Computed values

When an O atom (bonded to 1 In, 1 Ga and 2 Zn; 2.45 Å from the defect) at two interstitial H from a split H2 (charge 0; as one H on metal and a hydroxyl; the metals nearest to either H are Zn at 1.6 Å, Zn at 2.5 Å, In at 2.6 Å, In at 2.6 Å and In at 2.8 Å) in amorphous In-Ga-Zn oxide (In:Ga:Zn = 1:1:2) is calculated with LAK on r2SCAN geometries (remark: such values missed their lab check; a learned potential made the glass), the nuclear quadrupole coupling constant C_Q of ¹⁷O is -2.40 MHz. When a surface Mg atom (bonded to 5 O, and to F of the adsorbate; 0.1 Å above the adsorbate-free surface's top heavy atom; one of 4 alike) beside the adsorbed product of the step WF6 → WF5* + F* on clean (100) surface of MgO (coverage = 0.71/nm2) is calculated with PBEsol ΔSCF on r2SCAN+rVV10 geometries (remark: its lab check passed, but had no case like this; its calibration, in a metal, may not carry over; the product may have lower forms), the E_B(Mg 2p3/2) (adsorbate-free surface E_vac = 0, calibrated to one experimental line) is 53.66 eV. When an O vacancy with added H near the interface of amorphous La2O3 on amorphous SiO2 (1.8 Å into the amorphous La2O3 from interface 1) is calculated with r2SCAN (remark: one site in one model; a lower electronic state wasn't relaxed; not checked against measurements), the energy required to remove the H atom to a free neutral atom at fixed defect charge 0 is 3.70 eV and the detachment energy of hydrogen as a free atom when the Fermi level lies at the conduction band edge of amorphous La2O3 is 3.85 eV. We ran r2SCAN ΔSCF on an In atom (neighbours O at 2.10, 2.14, 2.14 and 2.18 Å; H at 1.90 Å; nearest metal Ga at 3.20 Å; 1.9 Å from the defect) at interstitial H (charge -1; as H on metal; nearest metals In at 1.9 Å, In at 2.1 Å, Ga at 2.8 Å, In at 3.0 Å and Ga at 3.0 Å) in a-InGaZnO (In:Ga:Zn = 1:4:1) (remark: not checked against measurements; a learned potential made the glass; usually not the lowest form at this charge; without the cell's charged background, about 0.2 eV higher per unit of positive charge) and found that its ΔBE(In 3d) relative to the In mean in the defect-free film is 0.16 eV. We ran rev-vdW-DF2 on the reaction Mo(cyclo[CCHCHCHCH])(CO)2(NO)* → Mo(CO)2(NO)* + cyclo[CCHCHCHCH]* on Mo(110) (remark: the barrier may be far too high, as the path may not begin at the reactant's lowest pose) and found that its Mo-C bond length in the transition state (breaking bond) is 2.67 angstrom and its net Bader charge of the adsorbate at the transition state is -3.48 e. We ran r2SCAN+rVV10 on the reaction Hf(OCH3)3* + F* + CH3OH(g) → Hf(OCH3)4* + HF(g) at a top Hf atom (originally bonded to 6 F; already out on the surface, 6.3 Å from its lattice site) on F-covered monoclinic HfO2(-111), 18.3 F atoms/nm² (for a reconstructed variant of the surface, lateral cell area 1.31 nm²) (remark: not checked against measurements; includes a rearrangement of the surface; the surface has many rebuilt forms, and lower ones may exist; the surface is metastable, as it has a lower form) and found that its reaction energy ΔE for taking up the ligand is 0.22 eV. When the third transition state in the aqueous cleavage of the Zr-N bond of ZrF3-NH2 (a cluster model of the oxidised surface of a nitride of Zr) by H2O2 (keeping its O-O bond) (3 further explicit waters, etchant at 1 mol/L, a path on which the metal first binds the new group; at this point: Zr-N breaks) is calculated with ωB97M-V/SMD//B3LYP-D4, the Wiberg bond order between the central Zr and the leaving N is 0.13, the IAO charge on the central Zr atom is 1.82 e and the IAO atomic charge on the departing N atom is -0.85 e. When Ge-H oxidation of the Ge model cluster GeH2(GeH3)-H by ClO⁻(aq) (oxidation by a one-step mechanism, 1 mol dm⁻³ etchant, 3 explicit water molecules added) is calculated with ωB97M-V/C-PCM//B3LYP-D4 (remark: this method missed its lab check; B3LYP-D4 and ωB97M-V disagree, so the saddle may be misplaced; only the oxidant's O transfer was searched, and its Cl transfer may be much faster; ωB97M-V's barriers for Ge and SiGe are far above those from measured etch rates), the ΔG‡ at 25 °C (maximum rise in G from the reactants or any prior minimum) is 141.3 kJ mol⁻¹ and the log10 of the per-bond transition state theory rate in s⁻¹ at 25 °C in 1 M etchant is -12.0.